r²SCAN gives a suspended (110)-oriented film, 1.81 nm in thickness, of moly disilicide [I4/mmm] (8 layers of atoms, upper face decorated with ordered nitrogen adatoms (5.6 nm⁻²), J ∥ [1-10], T = 300 K) (remark: not checked against measurements) a ballistic conductance per width (Fermi level shifted by -0.2 eV) of 3.39 G₀/nm, a ballistic conductance per width (Fermi level shifted by -0.1 eV) of 3.55 G₀/nm, a ballistic conductance per width (Fermi level shifted by +0.1 eV) of 5.84 G₀/nm and a ballistic conductance per width (Fermi level shifted by +0.2 eV) of 5.85 G₀/nm.